DFT results

compound & symmetry & functional & B$_{0}$ [GPa] \\
\hline
Ti$_{2}$CdC MAX phase & - & GGA-PBEsol & 127 \\
Zr2MnNiPt2Sb3 & Imm2 & r²SCAN & 126 \\
Li$_{16}$Cu$_{5}$Al$_{11}$ & P$\bar{4}$m2 & r²SCAN & 55 \\
Ti$_{2}$Nb$_{2}$CN$_{3}$ & R$\bar{3}$m & r²SCAN & 295 \\
MnPtGe & F$\bar{4}$3m & r²SCAN & 125 \\
GaGe3Si4 & Pmm2 & r²SCAN & 80 \\
Li$_{3}$Ti$_{4}$PdPt$_{3}$In$_{3}$Sn & R3m & r²SCAN+rVV10 & 134 \\
Zr$_{4}$BeB$_{7}$ & P6/mmm & r²SCAN & 225 \\
Ba$_{13}$Sn$_{5}$Te$_{12}$ & P$\bar{3}$m1 & GGA-PBEsol & 32 \\
Al$_{2}$WO$_{6}$ & P4$_{2}$/mnm & r²SCAN+U & 242 \\
HgZn$_{2}$ & Cmcm & r²SCAN+rVV10 & 68 \\
Y4PtGa12 & Im-3m & r²SCAN & 88 \\